First-principles data

We ran r²SCAN+rVV10 on a surface Ir atom (bonded to 9 Ir, and to N of the adsorbate; 0.2 Å above the adsorbate-free surface's top heavy atom) beside intact adsorbed NF3 on clean Ir(111) surface (coverage 0.98 per nm²) (remark: at best metastable, as a reacted form is lower) and found that its shortest bond length Ir-Ir is 2.74 Å, its longest bond length Ir-Ir is 2.79 Å and its bond length Ir-N (to the adsorbate) is 2.03 Å.